DFT results

GGA-PBEsol predicts that Y-doped, O-deficient tetragonal HfO2 (P42/nmc) with Y on 6.25% of cation sites and compensating vacancies on 1.56% of O sites (clamped to the polar phase's (001) plane at +3% biaxial strain, in its own lowest orientation, one quasi-random Hf30Y2O63 cell) (remark: not checked against measurements; the tetragonal cell is distorted, and is tetragonal only on average) has a smallest of the three pseudocubic lattice parameters of 5.056 Å, an intermediate pseudocubic lattice constant of 5.184 Å and a largest of the three pseudocubic cell lengths of 5.398 Å.
HSE predicts that an O vacancy near the SiO2/Si3N4 interface (2.6 Å into the amorphous SiO2 from interface 2, at a site bonded to 2 Si) (remark: one site in one model) has a spin-only total magnetic moment of the supercell, charge state 0 of 0.00 μ_B and a closest Si–Si distance across the vacancy at charge 0 of 2.30 Å.
DD-r²SCAN gives a pair made of a F atom occupying an O lattice site and an O monovacancy in monoclinic hafnia (P2_1/c) (on the O site with 4 Hf neighbours at a mean 2.20 Å and the O site with 3 Hf neighbours at a mean 2.08 Å, net spin 1 μB at charge +2 and 0 μB at charge +1, in a metastable form at charge +2) (remark: the pair isn't bound at some charges; the host also self-traps holes; such values missed their lab check) a vertical transition energy for radiative hole capture, initial charge state +1 of 2.90 eV and a vertical photoionization energy for hole emission from charge state +2 of 4.95 eV.
B2GP-PLYP-D3(BJ)//ωB97X-D3(BJ) predicts that the gas-phase dissociative ionization e⁻ + SnHMe3 → SnMe3⁺ + H + 2 e⁻ (remark: not checked against measurements) has a reaction threshold energy from thermochemistry at 0 K of 9.45 eV.
ωB97M-V//ωB97X-D3(BJ) gives gaseous MoCl5(AsH3) (name: (arsine)pentachloromolybdenum) (remark: not checked against measurements; far from the other functionals) a vertical ionisation energy (VIE) of 9.08 eV, an electron affinity E(optimized neutral) − E(optimized anion) of 4.20 eV and an E(neutral) − E(anion) at the anion's equilibrium geometry of 4.38 eV.
scalar-relativistic r²SCAN predicts that the isolated neutral Al–Ir diatomic system (lowest electronic state found) has an energy separation of the two lowest-lying electronic configurations found at an internuclear distance of 0.3 Å of 0.27 eV, an energy separation of the two lowest-lying electronic configurations found at an internuclear distance of 0.35 Å of 0.76 eV, an energy separation of the two lowest-lying electronic configurations found at an internuclear distance of 0.4 Å of 0.03 eV, an energy separation of the two lowest-lying electronic configurations found at an internuclear distance of 0.5 Å of 0.64 eV, an energy separation of the two lowest-lying electronic configurations found at an internuclear distance of 0.6 Å of 0.64 eV and an energy separation of the two lowest-lying electronic configurations found at an internuclear distance of 0.7 Å of 0.03 eV.
ωB97X-D3(BJ) predicts that gaseous W(SiH3)Cl4 has a dipole moment μ of 1.58 D.
ωB97M-V/SMD//B3LYP-D4 with no outer waters and a literature proton hydration energy predicts that aqueous H⁺ dissociation ([VOCl2(OH)(H2O)2] = [VO2Cl2]⁻ + 2 H2O + H⁺) (remark: this method missed its lab check; the method's mean absolute error on like measurements is 4.1 log units) has an acid dissociation exponent at 25 °C of -9.6 and a standard free energy of reaction (ΔG°_r, 25 °C) of -54.6 kJ mol⁻¹.